DFT results

crystal  space group  case  functional  calculated bandgap [eV]  experiment
trigonal ordered Al0.5In0.5CrO4  #164  -  GGA-PBEsol  1.60  -
tetragonal AgPt6Zr  #123  +1.2% biaxial strain in the (001) plane  vdW-DF  0.00  -
C16H6Cl2N4  P21/c  at 6 GPa  HSE06+D3(BJ)  1.85  -
orthorhombic GaZnF5  #71  -  r2SCAN meta-GGA  4.77  -
rhombohedral Ga3Rh4Ge  #146  on the lattice of Co4Ga3Ge  HSE06 hybrid DFT  0.00  -
orthorhombic SnCdPb2Te4  #66  -  r2SCAN meta-GGA  0.00  -
beta-tin monoselenide  #63  +3% biaxial strain in the (001) plane  HSE06 hybrid DFT  0.45  unstrained SnSe (Pnma): band gap = 0.9 eV (approximate)
monoclinic In3Ag8  #12  -  DFT-LDA  0.00  -